Within r2SCAN+U+rVV10, the (0 1 1) Al2 Cu7 O10 surface (P-1) is found to have an E_surf of 1.99 J m⁻².
Within r2SCAN, the (100) surface of Ag2O3 (Fdd2) (remark: may be polar) is found to have an E_surf of 0.91 J m⁻².
Within r2SCAN, the (100) surface of Cs2SnO3 (Cmcm) is found to have an E_surf of 0.33 J m⁻².
Within r2SCAN, the (0 0 1) Ca1 O4 Sc2 surface (Pnma) is found to have an E_surf of 1.20 J m⁻².
Within r2SCAN, the (1-23) surface of YSc2Ge6SbTe12 (P-1) (remark: perhaps lowered by a distortion) is found to have an E_surf of 0.27 J m⁻².
The (100) surface of CsCa3Ir (P21/c) was studied in r2SCAN, where its E_surf equals 0.09 J m⁻².
Within r2SCAN, the (1 1 0) C2 Nb1 V3 surface (Imma) is found to have an E_surf of 2.66 J m⁻².
the (1 0 1) Ga1 O12 Ti3 Tl9 surface (P1) was studied in r2SCAN, where its E_surf equals 0.15 J m⁻².